Calculated properties

[DFT-r2SCAN] alpha-quartz silicon dioxide, complex of a C-for-O substitution and a B-for-Si substitution (CO–BSi), in its lowest form at each charge (remark: not checked against measurements): (1+/0) CTL above the VBM = 2.51 eV, pressure derivative of the (+1/0) level position above the valence-band maximum = 34 meV/GPa, pressure derivative of the (+1/0) level depth below the conduction-band minimum = 59 meV/GPa
[DFT-r2SCAN] β-silicon nitride, Pd-for-Si substitution (PdSi), net spin 1 μB at charge +1 and 2 μB at charge 0 (remark: the spin is unsure; this method missed its lab check): (1+/0) CTL above the VBM = 0.07 eV, donor ionization energy (1+/0) = 4.91 eV
[HISS] rutile (titania), Ag-for-Ti substitution (AgTi), net spin 1 μB at charge -2 and 0 μB at charge -3 (remark: depends on the cell's size; this method missed its lab check): (2-/3-) CTL above the VBM = 2.41 eV, (2-/3-) CTL below the CBM = 1.74 eV
[DFT-HSE06] monoclinic HfZrO4 (HZO) in Pc, Rh-for-Hf substitution (RhHf), an ordered alloy, in its lowest form at each charge (remark: not checked against measurements): (1+/0) CTL above the VBM = 1.10 eV, pressure derivative of the (+1/0) level position above the valence-band maximum = -10 meV/GPa, pressure derivative of the (+1/0) level depth below the conduction-band minimum = 21 meV/GPa